DFT results

1. orthorhombic gold dioxide (space group Cmcm), at the lattice parameters of CuO$_2$: vdW-DF calculated band gap 0.00 eV
2. rhombohedral MnMoP$_3$Ta (space group R3): DFT-r2SCAN calculated band gap 0.00 eV
3. orthorhombic BaO$_6$PbZr$_2$ (space group Cmcm): HSE06@PBE calculated band gap 4.49 eV
4. tetragonal AlAs$_2$Y (space group P4/mmm): WC calculated band gap 0.00 eV
5. monoclinic ordered MoSe$_{0.75}$Te$_{1.25}$ (space group Pm), +2% uniaxial deformation along [010]: rVV10 calculated band gap 0.00 eV
6. monoclinic Al$_2$GaInO$_6$ (space group Cm), -1.5% biaxial strain parallel to (010): PBE0@PBE calculated band gap 5.39 eV
7. trigonal Ca$_2$S$_3$SeZn$_2$ (space group P3m1): HSE06@PBE calculated band gap 2.48 eV
8. hexagonal ordered K$_{0.5}$Li$_{0.5}$Te (space group P6$_3$/mmc): PBE+D3(BJ) calculated band gap 0.00 eV